Crystal; Space group; Case; Method; Remark; Result
magnesium-doped InAlP₂ (P-4m2) with [Mg_Al] = 1.4×10²¹ cm⁻³ (12.5% of that sublattice); -; ordered alloy, periodic array of neutral dopants, at the undoped r2SCAN lattice, no spin-orbit coupling; TASK on r2SCAN geometries; not checked against measurements; "band velocity at the Fermi surface normalized to the undoped band's (corrected for the dopant array's band folding) 0.95; Bloch spectral weight of the unfolded band at the Fermi level E_F 81 %; proportion of the band's wavefunction weight on Mg sites at E = E_F 0.8 %; fraction of the band on the replaced host atom prior to doping, at the Fermi surface 0.7 %"
TiN; Fm-3m; cleavage through a sheet of V on Ti sites in the (100) plane, 2.79 V per nm² or 1 per 4 primitive cells of the plane, neutral cell, cut between atomic planes 2.12 Å apart, with Ti and N outermost on both sides; RPBE on rescaled r2SCAN geometries; not checked against measurements; "change in rigid work of separation per V atom relative to the pure crystal 0.11 eV; ideal cleavage strength (rigid separation, estimated at the opening where the r2SCAN stress peaks) 27.6 GPa; peak traction change Δσ_max/σ_max,0 relative to the pure crystal (estimated at the r²SCAN peak opening) 2.5 %"
titanium trialuminide; I4/mmm; unsupported nanowire of diameter 1.02 nm with its axis along [100], made, D022 structure, 20 atoms per repeat, as Al15Ti5; r2SCAN; -; "fraction of bulk bonds broken in the ideal cut (bond cutoff 3.24 Å) 28 %; share of atoms with fewer nearest neighbours than in the bulk (ideal cut) 70 %"
θ-Al2O3; C2/m; interstitial S, in the lowest form on its migration path; HSE06; not checked against measurements; "lowest principal elastic dipole moment at charge -2 and E_F = E_v (positive sign: defect expands the lattice) 2.9 eV; intermediate principal component of the defect elastic dipole in charge state -2, Fermi energy at the valence-band maximum, positive for a defect that expands the host 30.5 eV; largest principal value of the elastic dipole tensor in charge state -2 with the Fermi level at the VBM (positive for lattice expansion) 44.5 eV"
4H-silicon carbide; -; interstitial Ru atom, 4H polytype, charge -1, spin 1/2, about C1 symmetry, nucleus: Ru with 4 C at 2.00 to 2.17 Å and 6 Si at 2.16 to 2.48 Å, part of the defect and with the most spin; r2SCAN on HSE06 geometries; -; Voronoi atomic spin population ρ 0.321 electrons
transition state for the protolysis reaction Rh(CH₂CHCH₂)(CO)₂ + CH₃C(O)OH → Rh(CH₃C(O)O)(CO)₂ + CH₃CHCH₂ in the gas phase; -; singlet path; ωB97X-D3(BJ); -; "interatomic distance R(H-C) of the incipient bond 1.44 Å; Mayer bond order of the incipient H···C bond 0.49"
an O vacancy with added NH near the interface of Al2O3 on Al0.25Ga0.75N(0001); -; 0.8 Å into the amorphous Al2O3 from interface 1, the Ga face, (0001), of Al0.25Ga0.75N against Al2O3; r2SCAN; "one site in one model; a nearby site is lower; a lower state of another sort isn't counted; a lower structure may be missing; not checked against measurements"; "E_b (positive if bound) relative to an isolated NH radical at fixed charge +2 2.43 eV; ΔE_b (positive if bound) relative to a free NH radical for E_F = E_VBM(Al₀.₂₅Ga₀.₇₅N) 2.49 eV; passivation energy relative to a free NH radical (positive for binding), mid-gap Fermi level in Al₀.₂₅Ga₀.₇₅N 5.39 eV"
SiH₂I adsorbed on (111)-oriented, Ni/Si-terminated NiSi after prior adsorption of 5.2 I atoms per nm²; -; 1.16 nm² cell; r2SCAN+rVV10//rev-vdW-DF2; "the same calculation in rev-vdW-DF2 missed its lab check on clean surfaces; an adsorbed state may be short-lived"; "ΔE_form with SiH₄, HI and H₂ gases as the energy reference -0.89 eV; ΔE_ads relative to the clean surface (positive = weaker adsorption) 1.07 eV"
ordered Hf₀.₅Zr₀.₅O₂; Pc; interstitial N atom, net spin 1 μB at charge +2 and 0 μB at charge +1, in a metastable form at charge +1; r2SCAN + one-dimensional multiphonon theory with HSE06 coupling; "the host also self-traps holes; from an extrapolated curve; such values missed their lab check badly, and real capture can be far faster"; hole trapping cross-section at 300 K, direct multiphonon mechanism, trap charge +1 before capture 8.3e-17 cm²
nickel disilicide; Fm3̄m; Sn at the Ni position; RPBE on r2SCAN geometries; not checked against measurements; solution energy of Sn relative to bulk Sn and bulk Ni 4.80 eV
interfacial Cr at coincident Ru(0001)/3C-SiC(111) (Si-terminated); -; one solute atom per 0.76 nm², matched at 4:3 surface cells, rotated by 30°, SiC strained by 1.4% and 1.4%; PBEsol; "the same calculation in r2SCAN missed its lab check; an idealized interface, with no sites tried inside the SiC; includes a transfer of charge that parted faces wouldn't have"; Rice-Wang change in work of separation per solute atom, solute on the SiC fracture surface (negative if embrittling) 0.55 eV
(101)-oriented alpha-cristobalite SiO₂ with 4.9 Q3 Si-OH surface sites per nm²; -; "band of the bend of OH bonded to Si (mixed with the Si-O stretch of OH bonded to Si; motion of the slab's own bonds; the higher in wavenumber of 2 such; 2 modes per cell) at the reacting site after the step O-SiMe3* + MoO2Cl2 → O-MoO2Cl* + SiMe3Cl (earlier: SiMe3(NMe2) binds at O-H and loses NMe2 as HNMe2), 1.6 nm² cell"; rev-vdW-DF2; "not checked against measurements; the product may have lower forms"; infrared intensity per cell for polarization perpendicular to the surface 160 km/mol
monoclinic zirconia; -; Cl-N pair (Cl_O–N_O), charge +1, spin 1/2, on the O site with 3 Zr at a mean 2.09 Å and the O site with 3 Zr at a mean 2.09 Å, about C1 symmetry, nucleus: O with 4 Zr at 2.19 to 2.31 Å, 2.89 Å from the atom with the most spin; r2SCAN on HSE06 geometries; this charge is never the stable one; "oxygen-17 quadrupole coupling constant (QCC) 0.82 MHz; Voronoi atomic spin population ρ 0.018 electrons"
interstitial H in amorphous In-Sn oxide (In:Sn = 5:1); -; 155-atom sample no. 6, Fermi level at the conduction band minimum, against ½H2; HISS; "a learned potential made the glass; the activation energy is too high, to judge by measurements on In-Ga-Zn oxides"; formation plus migration energy for long-range diffusion, from the lowest-energy site, charge state +1 0.03 eV
clean GaP(110); -; neutral Bi atom on P's site, 1.25 nm² cell; RPBE//r2SCAN+rVV10; r2SCAN+rVV10 missed its lab check; "surface segregation energy from the 6th atomic layer, negative if favorable -1.48 eV; energy change on moving the atom from the sixth layer to the second layer -0.27 eV; 6th-to-3rd-layer segregation energy, negative when segregation is favoured -0.22 eV; energy change on moving the atom from the sixth to the fourth layer -0.04 eV"
Pd₂Al₃; P3̄m1; unsupported nanowire of diameter 0.63 nm with its axis along [0001], made, 10 atoms per repeat, as Al6Pd4, 300 K, current along the wire; r2SCAN; not checked against measurements; "ballistic conductance G_b with E_F shifted by -0.2 eV 3.57 G₀; ballistic conductance G_b with E_F shifted by -0.1 eV 0.522 G₀; ballistic conductance G_b with E_F shifted by +0.1 eV 0.182 G₀; ballistic conductance G_b with E_F shifted by +0.2 eV 0.916 G₀"
reaction Ru(C6H6)(chd)* → Ru(cyclo[CCHCHCHCHCH])(chd)* + H* on Ru(10-15) precovered with 1.2 chd per nm²; -; 1.69 nm² cell, chd: 1,3-cyclohexadiene; rev-vdW-DF2; -; "r(C···H) of the scissile bond in the transition structure 1.66 Å; absolute value of the transition-state imaginary frequency, frozen slab 594 cm-1; transition-state net Bader charge of the adsorbate -0.83 e; ZPE correction to E_a,fwd -0.19 eV"
the gas-phase dissociative electron attachment e⁻ + Ru(CO)2(tBu-dad) → Ru(CO)(tBu-dad)⁻ + CO; -; tBu-dad: 1,4-di-tert-butyl-1,4-diazabutadiene; PBE0-D3(BJ)//ωB97X-D3(BJ); "not checked against measurements; a ground state's spin is unsure"; 0 K thermochemical threshold energy 1.18 eV
bare GaP(110); -; "etch step (*Cl)(*PCl)GaCl2 → the surface without it + GaCl3(g) (GaCl3 leaving; once the site has reacted with 3 Cl2), 1.25 nm² cell"; ωB97M-V//r2SCAN+rVV10; "not checked against measurements; no saddle was found"; "E_a 1.26 eV; max_(i<j) (E_j − E_i) along the reaction path, including desorption 1.26 eV"
Ga₂O₃ in the amorphous phase; -; "Ga atom (bonded to 5 O; to 4 O without the defect; 3.72 Å from the defect) at an O vacancy holding one H (charge +1; as H on metal; the missing O was bonded to 3 Ga; nearest metals Ga at 1.7 Å, Ga at 2.1 Å, Ga at 2.3 Å, Ga at 3.3 Å and Ga at 3.3 Å)"; r2SCAN; "such values missed their lab check; a learned potential made the glass"; "⁷¹Ga quadrupole coupling C_Q (eQV_zz/h) -17.9 MHz; asymmetry parameter η of the electric field gradient tensor 0.19"
amorphous ternary oxide containing indium and zinc in a mole ratio of 2 to 1; -; "H atom (of a hydroxyl; nearest O at 0.969 and 2.12 Å; its O has Zn at 2.05 Å (which has 5 O), In at 2.20 Å (6 O)) at interstitial H (charge +1; as a hydroxyl; nearest metals Zn at 2.4 Å, In at 2.6 Å, In at 2.8 Å, In at 2.8 Å and In at 3.4 Å)"; LAK on r2SCAN geometries; "such values missed their lab check, which had only other elements; a learned potential made the glass; includes a lasting rearrangement of the glass"; "C_Q(²H) 0.294 MHz; asymmetry parameter η of the electric field gradient tensor 0.02"
MoO(NH₂)₂Cl₂ + NH₃ → MoO(NH₂)₃Cl + HCl (gas-phase protonolysis); -; -; transition-state theory with Eckart tunneling on PBE0-D3(BJ)//ωB97X-D3(BJ); "the same calculation in ωB97M-V missed its lab check on rates; a lower saddle may exist"; "log10 rate constant (cm3 molecule-1 s-1, 100 °C, high-P limit) -19.3; log10 rate constant (cm3 molecule-1 s-1, 200 °C, high-P limit) -18.2; log10 rate constant (cm3 molecule-1 s-1, 300 °C, high-P limit) -17.4; log10 rate constant (cm3 molecule-1 s-1, 400 °C, high-P limit) -16.8"
homogeneous gas reaction in which IrH(PF₃)₃ oxidatively adds SiH₂Cl₂ to afford IrH(SiH₂Cl)Cl(PF₃)₃; -; -; transition-state theory with Eckart tunneling on r2SCAN-D4//ωB97X-D3(BJ); "the same calculation in ωB97M-V missed its lab check on rates; may be far slower at low pressure"; "log10 rate constant (cm3 molecule-1 s-1, 100 °C, high-P limit) -18.5; log10 rate constant (cm3 molecule-1 s-1, 200 °C, high-P limit) -18.0; log10 rate constant (cm3 molecule-1 s-1, 300 °C, high-P limit) -17.7; log10 rate constant (cm3 molecule-1 s-1, 400 °C, high-P limit) -17.5"
monoclinic hafnium oxide; -; Nb-H pair (Nb_Hf–Hᵢ), charge -1, spin 1/2, about C1 symmetry, nucleus: Nb with 1 H at 1.76 Å and 7 O at 2.08 to 2.32 Å, part of the defect and with the most spin; PBEsol on HSE06 geometries; "transition-metal guests' couplings missed their lab check; the orbital term is left out, and may be large"; axial part (A∥ − A_iso)/2 of the niobium-93 hyperfine tensor -89.7 MHz